Simulation summary

crystal & case & theory & energy of formation [eV] \\
\hline
wurtzite SiGe & neutral V_Ge, Ge-rich environment, 36 atoms per supercell & r²SCAN & 3.72 \\